Simulation summary

(10-10)-oriented RhGe4 surface (No. 152), 3.6 Å thin film
functional: DFT-HSE06
remark: doubtful: it includes the strain energy of another functional's geometry
surface energy σ: 1.02 J/m^2

(110)-oriented L21 ScCu2Al surface, 4.3 Å thin film
functional: DFT-PBEsol
surface energy σ: 1.58 J/m^2

Mg3ZnO4 (P4/nmm), (100) surface, 6.0 Å film
functional: DFT-r2SCAN
surface energy σ: 2.20 J/m^2

HfSbTe (Immm), (100) surface, 7.7 Å film
functional: DFT-r2SCAN
surface energy σ: 1.10 J/m^2

(11-20)-oriented HgZn3STe3 surface (No. 156), 4.2 Å thin film
functional: SevenNet-0 (machine-learned potential)
surface energy σ: 0.06 J/m^2

(110)-oriented In2PAs surface (No. 123), 13.9 Å thin film
functional: WC
remark: doubtful: it includes the strain energy of another functional's geometry
surface energy σ: 0.46 J/m^2

In5NP2As2 (Cm), (010) surface, 8.2 Å film
functional: r²SCAN+rVV10+SOC
remark: doubtful: it includes the strain energy of another functional's geometry
surface energy σ: 0.74 J/m^2

Nb3Si2 (P4/mbm), (101) surface, 7.7 Å film
functional: DFT-PBEsol
surface energy σ: 2.73 J/m^2